Calculated properties

compound & space group & system & method & result \\
\hline
ZrNbSn & I4/mmm, no. 139 & (100) facet, 8.0 Å film & r²SCAN+D3(BJ)-ATM & E$_{vac}$ − E$_{F}$ 4.16 eV \\
LuSc3C2F4 & Cm & - & HSE & Θ$_{D}$ (elastic) 409.7 K \\
PdCu$_{2}$ & I4/mmm, no. 139 & point defect Cu$_{\mathrm{Pd}}^{×}$, 27-atom cell, Pd-rich & GGA-PBEsol & formation energy 0.50 eV \\
SrRhZn & P4/nmm, no. 129 & - & HSE & DOS within ~0.2 eV of E$_{F}$ 0.333 states/eV per atom \\